Simulation summary

At the r2SCAN level, NiAs-type AuSn shows a DOS within ~0.4 eV of EF of 0.328 states/eV per atom.

At the SG4 level, a (11-20) slab of rhombohedral Po (R-3m) (11.9 Å thick film) (remark: doubtful) shows a DOS within ~0.2 eV of EF of 0.473 states/eV per atom.